First-principles data

formula; symmetry; method; remark; result
NbMoMn3P5; R3m; r²SCAN+rVV10; the magnetic order is undecided; "largest atomic moment 3.16 μB; magnetisation 0.00 T; size of the spin polarisation at Fermi level 0.00 %; lead of parallel spins over the best other order -58 meV per magnetic atom"
ZnMn3Ti2O8; Imm2; r²SCAN+U; -; "largest atomic moment 4.14 μB; magnetisation 0.00 T; lead of parallel spins over the best other order -34.7 meV per magnetic atom"
ZnRh2O5; Pmn21; r²SCAN; the magnetic order is undecided; "largest atomic moment 0.40 μB; magnetisation 0.00 T; size of the spin polarisation at Fermi level 0.00 %; lead of parallel spins over the best other order -4 meV per magnetic atom"
Ti3O5; Cmcm; r²SCAN; -; "largest atomic moment 0.52 μB; magnetisation 0.25 T; size of the spin polarisation at Fermi level 100 %; lead of parallel spins over the best other order 5 meV per magnetic atom"
Th2Se3; Pnma; r²SCAN; the magnetic order is undecided; "largest atomic moment 0.11 μB; magnetisation 0.04 T; size of the spin polarisation at Fermi level 42 %"
Cu2ZnNiO5; P2/m; r²SCAN+U; the magnetic order is undecided; "largest atomic moment 1.62 μB; magnetisation 0.00 T; size of the spin polarisation at Fermi level 0.00 %; lead of parallel spins over the best other order -41 meV per magnetic atom"
MnF; P-4m2; r²SCAN+U+rVV10; -; "largest atomic moment 4.13 μB; magnetisation 0.00 T; size of the spin polarisation at Fermi level 0.00 %; lead of parallel spins over the best other order -46 meV per magnetic atom"
NbV2O3; P4/mmm; r²SCAN; -; "largest atomic moment 1.11 μB; magnetisation 0.00 T; size of the spin polarisation at Fermi level 0.00 %; lead of parallel spins over the best other order -44 meV per magnetic atom"
MnSi2B2O8; P-31c; r²SCAN+U; the magnetic order is undecided; "largest atomic moment 4.38 μB; magnetisation 0.45 T; lead of parallel spins over the best other order 0.0 meV per magnetic atom"
La2V2Ge3; C2/m; r²SCAN; -; "largest atomic moment 1.34 μB; magnetisation 0.00 T; size of the spin polarisation at Fermi level 0.00 %"
AlV2O4; I-4m2; HSE06; -; "largest atomic moment 1.80 μB; magnetisation 0.00 T; lead of parallel spins over the best other order -216 meV per magnetic atom"
orthorhombic ReO2; -; r²SCAN+rVV10; -; "largest atomic moment 0.35 μB; magnetisation 0.00 T; lead of parallel spins over the best other order -29 meV per magnetic atom"
Mn9RuSn2; P-3m1; r²SCAN; the magnetic order is undecided; "largest atomic moment 3.86 μB; magnetisation 0.22 T; size of the spin polarisation at Fermi level 13 %; lead of parallel spins over the best other order -117 meV per magnetic atom"
Nb2V4InSn; Pmmn; r²SCAN; -; "largest atomic moment 1.84 μB; magnetisation 0.00 T; size of the spin polarisation at Fermi level 0.00 %; lead of parallel spins over the best other order -149 meV per magnetic atom"
Ba3Sn3N4; P4/nmm; r²SCAN; the magnetic order is undecided; "largest atomic moment 0.06 μB; magnetisation 0.03 T; size of the spin polarisation at Fermi level 13 %"
Mn2IrAl; Pnma; r²SCAN; -; "largest atomic moment 3.66 μB; magnetisation 0.05 T; size of the spin polarisation at Fermi level 8 %; lead of parallel spins over the best other order -112 meV per magnetic atom"
AlTiS3; P-3m1; r²SCAN+rVV10; the magnetic order is undecided; "largest atomic moment 0.70 μB; magnetisation 0.00 T; size of the spin polarisation at Fermi level 0.00 %; lead of parallel spins over the best other order -1 meV per magnetic atom"
Bi2FeMoO7; P41; r²SCAN+rVV10; the magnetic order is undecided; "largest atomic moment 3.85 μB; magnetisation 0.32 T"
CsFeMoO5; P3121; r²SCAN; -; "largest atomic moment 3.45 μB; magnetisation 0.00 T; lead of parallel spins over the best other order -321 meV per magnetic atom"
K2ReCl2F4; C2/m; r²SCAN; -; "largest atomic moment 1.43 μB; magnetisation 0.00 T; lead of parallel spins over the best other order -2 meV per magnetic atom"
Mn2CrSbS6; P1; r²SCAN+rVV10; the magnetic order is undecided; "largest atomic moment 4.30 μB; magnetisation 0.53 T; size of the spin polarisation at Fermi level 100 %; lead of parallel spins over the best other order -4 meV per magnetic atom"
Y3Ni6N; C2/m; r²SCAN; the magnetic order is undecided; "largest atomic moment 0.51 μB; magnetisation 0.15 T; size of the spin polarisation at Fermi level 38 %; lead of parallel spins over the best other order 0.0 meV per magnetic atom"
MoO2; I41/amd; r²SCAN+U; -; "largest atomic moment 1.25 μB; magnetisation 0.60 T; size of the spin polarisation at Fermi level 100 %"
FeCo2Cu; P4/nmm; r²SCAN; -; "largest atomic moment 2.97 μB; magnetisation 1.66 T; size of the spin polarisation at Fermi level 49 %; lead of parallel spins over the best other order 12 meV per magnetic atom"